monoclinic La3WO7 (lanthanum tungsten oxide) (P21/m) by r²SCAN+U => electron effective mass m* 2.20 mₑ
tetragonal K4Al2Nb11O20F (I4/mmm) by r²SCAN => electron effective mass m* 4.10 mₑ
tetragonal Ba5Bi2O2 (barium bismuth oxide) (P4/mmm) by HSE06+SOC => electron effective mass m* 0.18 mₑ
monoclinic CsAuPSeS2 (C2/m) by r²SCAN+rVV10 => electron effective mass m* 0.46 mₑ
trigonal Pb2SICl (P3m1) by r²SCAN+rVV10 => electron effective mass m* 0.40 mₑ
Zn3Co3(AsO4)4 (P21/c) by r²SCAN+U => electron effective mass m* 0.40 mₑ
tetragonal Ca2AgNi2V3O12 (I41/acd) by r²SCAN+U => electron effective mass m* 18.00 mₑ
Cs2KAlP2 (Ibam) by r²SCAN+rVV10 => electron effective mass m* 0.38 mₑ